MgSe (space group P4/nmm)
functional: M05-2X
computed direct band gap: 5.411 eV
experiment: MgSe (zinc blende, F-43m): band gap 4.05 eV (300 K)

K2HgSnSe4 (space group I-42m, No. 121), -3% biaxial strain in the (001) plane
functional: HSE06
out-of-plane strain ε_⊥ for the (001) orientation: 0.726 %

ScPb (space group P2_1/m, No. 11)
functional: PBEsol
V/N: 24.5 Å^3/atom

Sb2Se2Te (space group R-3m, No. 166), +1.5% shear strain between [11-20] and [0001]
functional: HSE06+D3
computed direct band gap: 0.892 eV
elastic strain energy: 0.076 meV per atom
stress in shear: 0.199 GPa